| Formula | System | Functional | Remark | Result |
|---|---|---|---|---|
| oxygen-deficient ferroelectric o-phase Hf0.5Zr0.5O2 (Pca2_1), uncompensated, O-site vacancy fraction 1.56% | in-plane lattice fixed to the polar phase's (001) plane at 0% biaxial strain, most stable orientation of this phase, one Hf16Zr16O63 special quasirandom structure | r2SCAN+rVV10 | - | average Bader charge of Hf 2.73 e; average Bader charge of Zr 2.62 e; average Bader charge of O -1.36 e |
| Hf0.5Zr0.5O2 in the tetragonal P42/nmc structure with Se substituted on 6.25% of the anion sites | cell and ions relaxed to zero stress, single Hf16Zr16O60Se4 SQS cell | r2SCAN+rVV10 | the tetragonal cell is distorted, and is tetragonal only on average | average Bader charge of Hf 2.68 e; average Bader charge of Zr 2.64 e; average Bader charge of O -1.35 e; average Bader charge of Se -1.03 e |
| antipolar orthorhombic Pbca Hf0.5Zr0.5O2 | in-plane lattice fixed to the polar phase's (101) plane at -1% biaxial strain, most stable orientation of this phase, one Hf16Zr16O64 special quasirandom structure | r2SCAN+rVV10 | - | average Bader charge of Hf 2.73 e; average Bader charge of Zr 2.69 e; average Bader charge of O -1.35 e |